HSE06 on r2SCAN geometries predicts that an O atom (bonded to 1 In, 1 Ga and 2 Zn at 1.89 to 2.15 Å) in InGaZnO4 (amorphous) (defect-free quenched configuration #6) (remark: such values missed their lab check; a learned potential made the glass) has a C_Q (e²qQ/h) of ¹⁷O of 3.82 MHz.
rev-vdW-DF2 predicts that the band of the bend of NH bonded to two Si (one mode per cell) at the reacting site after the step N-MoF5* + NH3 → N-MoF4(NH2)* + HF (earlier: MoF6 binds at N-H and loses F as HF; one surface proton had also moved) on (0001) face of beta-Si3N4 carrying 6.0 NH2 sites and 6.0 NH sites per nm² (simulation cell of 1.5 nm²) (remark: such values missed their lab check in r2SCAN+rVV10; the product may have lower forms) has a harmonic vibrational wavenumber ν̃ of 1150 cm-1.
harmonic transition-state theory on r2SCAN+rVV10//rev-vdW-DF2 predicts that the surface dissociation step CH3CH(CH3)CH3* + * → CH3C(CH3)CH3* + H* on Hf/N-terminated HfN(100) (remark: the same calculation in rev-vdW-DF2 missed its lab check on barriers; the program warned about an electronic state) has a log10(kf/s⁻¹) at 200 °C of -1.7, a log10(kf/s⁻¹) at 300 °C of 0.7, a log10(kf/s⁻¹) at 400 °C of 2.4, a log10 of the reverse rate constant in s⁻¹ at 300 °C, per site at unit coverages of -4.0 and a log₁₀ of the surface reaction probability per collision from the gas phase at 300 °C of -10.1.
r2SCAN on r2SCAN+rVV10 geometries gives reacted GaMe3 (split into C2H6Ga (on Ge) and CH3 (on Si)) on Si0.5Ge0.5(100)-(2×1):H with one H per dimer atom (adsorbed at an areal density of 0.82/nm²) (remark: one random arrangement of the alloy; other products may be lower) a change in the vacuum energy level from the adsorbate-free to the adsorbate-covered surface of -0.43 eV.
scalar-relativistic r2SCAN predicts that a free pair of neutral vanadium and cobalt atoms (for the lowest-energy unrestricted determinant found) has a ⟨S^2⟩ at 1.1 Å separation of 2.01, a ⟨S^2⟩ at 1.2 Å separation of 2.01, a ⟨S^2⟩ at 1.3 Å separation of 2.03, a ⟨S^2⟩ at 1.4 Å separation of 2.06, a ⟨S^2⟩ at 1.5 Å separation of 2.12 and a ⟨S^2⟩ at 1.6 Å separation of 2.20.
CCSD(T)//ωB97X-D3(BJ) predicts that formation of the ion–neutral complex NO3⁺ from HNO3 by electron impact in the gas phase (other products: H + 2e⁻) (parent molecule: nitric acid) has a minimum energy thermochemically required for the reaction at 0 K of 15.68 eV.
ωB97X-D3(BJ) predicts that gaseous GeH3(OtBu)⁻ (doublet, anion of: (tert-butoxy)germane) (remark: the ion is at best metastable) has a highest Hirshfeld spin population ρ_spin of an individual monatomic H ligand on the central Ge of 0.18 and a sum of Hirshfeld atomic spin populations over the tert-butoxido ligand of 0.25.
r2SCAN with HSE06 band edges predicts that an interstitial Ta atom (Ta_i) in yttrium aluminum garnet (YAG) (chemical potentials referenced to the elemental phases) (remark: a lower state may be missing; an unsure finite-size correction; not checked against measurements) has a formation energy (EF = Eg/2) of 3.99 eV and a stable charge state q at midgap EF of 4 e.
DFT (r2SCAN) gives SiGe (F-43m) with In on 6.25% of the Ge sites (1.5×10²¹ cm⁻³) (ordered alloy, periodic array of neutral dopants, at the undoped r2SCAN lattice, no spin-orbit coupling) (remark: not checked against measurements) a valence band maximum minus Fermi energy for the pristine crystal with an equal number of holes in the rigid-band picture of 0.451 eV and a g(EF) of the undoped host in the rigid-band model at equal hole concentration of 5.5e+21 per eV per cm³.
r2SCAN + Kubo-Greenwood on PBEsol geometries gives randomly located copper vacancy defects (V_Cu) in Cu3Al (space group Pmmn, No. 59) (concentration 8% on the copper sublattice, 6.2 per 100 sites overall, frozen ions, orientationally averaged) (remark: not checked against measurements; a cell changed shape, which a film might not allow) a residual electrical resistivity of 15.7 micro-ohm cm and a residual resistivity per unit defect concentration of 2.5 μΩ cm per % of sites.
HISS + transition-state theory with a kT/h prefactor predicts that an O vacancy near the interface of amorphous HfO2 on single-layer WSe2 (2.0 Å into the amorphous HfO2 from interface 1, total charge +2, reaction: H in the O vacancy + H on a nearby anion → the vacancy + H2) (remark: one path at one site in one model; an end point may not be fully relaxed; not checked against measurements) has a log10 kr (s⁻¹, ZPE-corrected, T = 125 °C) of 9.7 and a log10 kr (s⁻¹, ZPE-corrected, T = 400 °C) of 11.2.
LAK + Landauer transport gives the C11b MoSi2(110) / 4 atomic planes of hcp Ti(0001) / C11b MoSi2(110) junction (bottom/middle/top, surface cell ratio 3:7:3, ε_max = 0.6%, in-plane rotation of close-packed rows between adjacent crystals 19° (lower interface), 19° (upper interface)) (remark: the same calculation in r2SCAN missed its lab check on sharp joins of pure metals; an idealized interface; sensitive to the cell, as the crystal has few channels) a RA of 27.6 fΩ m², a mean electron reflection probability of 74.2 % and a Landauer conductance per unit cross-sectional area of 0.02690 ×10¹⁵ S/m².
hybrid DFT (HSE06) gives As on the Si site (As_Si) in β-molybdenum disilicide (space group P6222, No. 180) (remark: a further charge may be stable; this method missed its lab check) a most positive stable charge state of 1 e and a lowest stable charge state of 0.00 e.
RPBE-D3//r2SCAN+rVV10 predicts that NF3 adsorbate on a dried a-SiO2 slab with strained, exposed Si and 1.4 free OH groups/nm² (non-dissociative adsorption, θ = 0.69 nm⁻²) (remark: the same calculation in r2SCAN+rVV10 missed its lab check; one small patch, and a learned potential made the glass; the surface is metastable, as it has a lower form; at best metastable, as a reacted form is lower in r2SCAN+rVV10) has a ΔE_ads (negative means binding) of -0.11 eV.
DFT (r2SCAN) predicts that O-vacancy defect near the interface of an amorphous Al2O3 film on amorphous InGaZnO4 (2.0 Å from interface 1 on the amorphous Al2O3 side) (remark: one site in one model; one charge is only metastable; a lower structure may be missing; the same calculation in HSE06 missed its lab check) has an Et − Ev (+2/+1), a-InGaZnO4 of 2.47 eV and an Et − Ev (+2/0), a-InGaZnO4 of 2.01 eV.
one-shot HSE06 on r2SCAN+rVV10 orbitals and geometries predicts that a free-standing (110) film of 5 cation layers cut from cubic (fluorite, Fm-3m) CeO2 (bare) (remark: this method missed its lab check; the k-mesh can miss a band edge) has an ionisation energy I from bulk Ev (mean of top and bottom faces) of 6.01 eV.
DFT (r2SCAN) predicts that H at the coincidence boundary between Ru (0001) and trigonal α-quartz SiO2 (0001) terminated by O (substituting for Ru 1.8 Å from the interface plane, one solute atom per 0.82 nm², matched at 13:4 surface cells, rotated by 13.9°, SiO2 strained by -0.9% and -0.9%) (remark: not checked against measurements; an idealized interface, with no sites tried inside the SiO2; the solute relaxes over 1 Å off that site) has an E_seg vs. interstitial solute in bulk Ru (E_seg < 0: segregation favored) of -0.08 eV.
LAK on r2SCAN geometries gives the 108 O atoms in amorphous ternary oxide containing indium and gallium in a mole ratio of 1 to 5 (defect-free quenched configuration #1) (remark: such values missed their lab check; a learned potential made the glass) a mean absolute C_Q(¹⁷O) (all sites) of 4.49 MHz, a mean absolute ¹⁷O quadrupolar coupling constant C_Q over the 91 sites coordinated by 3 metal atoms of 4.86 MHz and a mean absolute ¹⁷O quadrupolar coupling constant C_Q over the 16 sites coordinated by 4 metal atoms of 2.38 MHz.
r2SCAN+rVV10 gives a free-standing (010) slab of polar orthorhombic (Pca21) HfO2 with 7 cation layers (polar axis: c, adsorbates: none) (remark: not checked against measurements) a specific surface energy (mean of both faces) of 2.4 J/m², a relative energy ΔE referenced to monoclinic P21/c bulk of 608.4 meV per cation, a parent-crystal ΔE vs. bulk monoclinic (P21/c) of 44.8 meV per cation and a magnitude of the vacuum-level step across the film of 0.21 eV.
DFT (r2SCAN) predicts that an In atom (bonded to 6 O; 3.94 Å from the defect) at an O vacancy holding two H (charge +2; as one H on metal and a hydroxyl; the missing O was bonded to 3 In and 1 Zn; nearest metals Zn at 1.9 Å, In at 2.1 Å, In at 2.2 Å, In at 2.4 Å and In at 3.6 Å) in amorphous multicomponent oxide with In, Ga and Zn cations in a mole ratio of 4:1:1 (remark: such values missed their lab check, which had only other elements; a learned potential made the glass) has a ¹¹⁵In quadrupolar coupling constant C_Q of 146 MHz and an EFG asymmetry parameter η of 0.78.
RPBE on rescaled r2SCAN geometries predicts that an unsupported nanowire of diameter 0.55 nm with its axis along [001], made of titanium disilicide (TiSi2) (space group Cmcm, No. 63) (6-atom Ti2Si4 repeat unit) (remark: this method missed its lab check on elements' work functions) has an electron work function of 4.43 eV.
B2GP-PLYP-D3(BJ)//ωB97X-D3(BJ) gives gaseous SnF4(C2H4) (name: (ethylene)tetrafluorotin) (remark: not checked against measurements) a first vertical ionization energy of 11.89 eV, an IE_ad (cation made up of loosely associated fragments) of 10.24 eV, an EA (vertical) of 0.95 eV, an adiabatic EA of 2.18 eV and an anion vertical detachment energy of 3.74 eV.
hybrid DFT (HSE06) predicts that a Ge monovacancy in the vicinity of the Si0.75Ge0.25(001)/SiO2 interface with Si0.75Ge0.25 epitaxially strained to Si (0.5 Å into the Si0.75Ge0.25 from interface 1, at a site bonded to 1 Ge + 3 Si, Fermi level at the VBM of Si0.75Ge0.25, against Ge) (remark: one site in one model; includes a wider rearrangement of the stack; not checked against measurements) has a formation energy of the defect with charge q = 0 of 0.48 eV.
CCSD(T)//ωB97X-D3(BJ) gives the ionizing electron–GaF3(C2H4) collision producing GaF3 + C2H4⁺ + 2e in the gas phase (remark: not checked against measurements) a minimum energy thermochemically required for the reaction at 0 K of 11.15 eV.